DFT results

CoTiNbO6 (P4_2nm) by r²SCAN+U shifted to the HSE06 gap -> calculated energy difference ΔE (absorption onset minus band gap) 0.57 eV, energy at which direct absorption first reaches 10 per micrometre 3.81 eV, direct absorption coefficient at 589 nm 0.00 per μm, ideal solar conversion efficiency of a 0.5 micron thick PV cell without phonon-assisted absorption 2.6 %
Cu2AuSiS4 (I-42m) by DFT (r2SCAN) -> interband contribution to ε2 at 3 eV 2.9, interband contribution to ε2 at 5 eV 9.1
Ac2SnBr8 (C2/m) by DFT (r2SCAN) -> r2SCAN gap without SOC 2.88 eV
La6ScAg5 (Cmmm) by DFT (r2SCAN) -> La 5d PDOS per atom integrated over occupied states 2.4, band center ε_5d − EF of occupied La states -1.48 eV, La 4f PDOS per atom integrated over occupied states 0.1, band center ε_4f − EF of occupied La states -1.35 eV, Sc 3d PDOS per atom integrated over occupied states 1.6, band center ε_3d − EF of occupied Sc states -0.75 eV